Calculated properties

According to DFT-r2SCAN, tetragonal Ta$_{4}$Si$_{3}$ [I4/mmm, no. 139] has a volume of 15.9 Å3/atom.
At the DFT (LDA) level, a neutral Bi vacancy in Ca2BiO4 [Fd-3m] (56-atom cell) shows a N(E) within ~0.4 eV of E$_{F}$ of 0.234 states/eV per atom.
At the r²SCAN+SOC level, the (11-20) surface of Y5N [R-3m] (5.2 Å film) (remark: doubtful: it includes the strain energy of another functional's geometry) shows a surface energy per unit area of 1.23 J m-2.
According to r²SCAN+SOC, trigonal Li$_{2}$NbF$_{6}$ [P$\bar{3}$1m, no. 162] (remark: doubtful: it includes the strain energy of another functional's geometry) has a formation enthalpy of -3.20 eV/atom.
According to rVV10, a substitutional Bi impurity at the Pt site (site 4 of 4) in monoclinic VPt$_{4}$S$_{3}$Se$_{7}$ [Cm, no. 8] (with 12.5% bismuth) (remark: doubtful: the cells may differ in a second way, such as a distortion that only some of them made, so their differences needn't come from the stated change) has a N(E) within ~0.4 eV of E$_{F}$ of 0.336 states/eV per atom, a spin polarization near the Fermi level of 30.72 %, a net spin magnetisation per cell of 2.638 Bohr magnetons and a largest single-site spin moment (m$_{max}$) of 1.371 Bohr magnetons.
At the DFT-r2SCAN level, the (11$\bar{2}$0) surface of trigonal Hg$_{2}$ZnSTe$_{2}$ [P3m1, no. 156] (film thickness 4.4 Å) shows a surface energy per unit area of 0.14 J m-2.
At the HSEsol level, trigonal CaMnF$_{6}$ [P312, no. 149] shows a calculated widest DOS gap near the Fermi level E$_{F}$ of 5.554 eV, a calculated gap between the highest occupied and lowest unoccupied levels of 5.554 eV and a largest single-site spin moment (m$_{max}$) of 2.626 Bohr magnetons.
At the DFT-r2SCAN level, a neutral C self-interstitial in trigonal Zr$_{8}$Ga$_{4}$CN$_{3}$ [P$\bar{3}$m1, no. 164] (48-site supercell) shows a N(E) within ~0.4 eV of E$_{F}$ of 0.369 states/eV per atom.
According to DFT-HSE06, Al substituting for Ge in La2NiGeO6 [C2/m] (1 in 4) (remark: not the ground state) has a calculated widest DOS gap near the Fermi level E$_{F}$ of 3.424 eV, a calculated gap between the highest occupied and lowest unoccupied levels of 0.000 eV, a net spin magnetisation per cell of 7 Bohr magnetons and a largest single-site spin moment (m$_{max}$) of 1.681 Bohr magnetons.
At the SG4 level, the (110) surface of Ru3PtGeSi3 [P4mm] (10.6 Å film) shows an E$_{vac}$ − E$_{F}$ of 4.77 eV.
At the DFT (LDA) level, the (110) surface of tetragonal InSn [I4$_{1}$/amd, no. 141] (film thickness 5.1 Å) shows a N(E) within ~0.2 eV of E$_{F}$ of 0.525 states/eV per atom.
At the MACE-MPA-0 (machine-learned potential) level, Ba2Sn3O8 [C2/m] shows a bulk modulus B of 92 GPa.
According to DFT-PBEsol, Ge substituting for Al in AlVO4 [F-43m] (1 in 8) has a net spin magnetisation per cell of 1 Bohr magnetons and a largest single-site spin moment (m$_{max}$) of 0.167 Bohr magnetons.
At the r²SCAN+D3(BJ) level, monoclinic Mg$_{2}$CdZnO$_{4}$ [Pm, no. 6] shows a calculated widest DOS gap near the Fermi level E$_{F}$ of 1.673 eV and a calculated gap between the highest occupied and lowest unoccupied levels of 1.673 eV.
At the r²SCAN+D3(BJ) level, the (100) surface of tetragonal Ru$_{3}$RhAl$_{4}$ [I4/mmm, no. 139] (film thickness 4.2 Å) shows a N(E) within ~0.2 eV of E$_{F}$ of 1.042 states/eV per atom.
At the DFT-PBEsol level, monoclinic PtNiZn$_{3}$ [C2/c, no. 15] shows a lowest ω$_{opt}$(Γ) (< 0 if imaginary) of 60.03 1/cm.